Computed values

Compound & Case & Functional & Remark & Result \\
\hline
otherwise H-terminated Si(110) & reaction GeCl2(g) → GeCl2* (addition to dangling bonds; the Ge atom bridges the two sites) at two bonded surface atoms (bare Si and bare Si), surface supercell of 1.25 nm² & transition-state theory on RPBE//r2SCAN+rVV10 & r2SCAN+rVV10 missed its lab check on barriers; a barrierless path may exist; a lower path may exist & log10 of the reaction rate per free site in s⁻¹ from the gas at 1 Torr and 800 °C 1.8; log10 of the reaction rate per free site in s⁻¹ from the gas at 1 Torr and 1000 °C 1.8; log k (base 10, s⁻¹) referenced to the adsorbed state, T = 400 °C 11.2; log k (base 10, s⁻¹) referenced to the adsorbed state, T = 600 °C 11.5; log k (base 10, s⁻¹) referenced to the adsorbed state, T = 800 °C 11.6; log k (base 10, s⁻¹) referenced to the adsorbed state, T = 1000 °C 11.8 \\
SiO$_{2}$(101) surface in the α-cristobalite phase with a silanol number of 4.9 OH/nm² (single silanols) & etch step (*O)SiF3 + H2O(g) → *OH + SiF3(OH)(g) (H2O breaking the last Si-O back bond), in-plane cell area of 1.63 nm² & transition-state theory on r2SCAN+rVV10 & this method missed its lab check on barriers & log10 of the reaction rate per free site in s⁻¹ from the gas phase at 1 Torr and 25 °C -8.7; log10 of the reaction rate per free site in s⁻¹ from the gas phase at 1 Torr and 250 °C -4.5; log10 of the reaction rate per free site in s⁻¹ from the gas phase at 1 Torr and 600 °C -2.1; decadic logarithm of the barrier-crossing rate constant in s⁻¹ from the adsorbed state at 25 °C -6.8; decadic logarithm of the barrier-crossing rate constant in s⁻¹ from the adsorbed state at 250 °C 1.2; decadic logarithm of the barrier-crossing rate constant in s⁻¹ from the adsorbed state at 600 °C 5.4 \\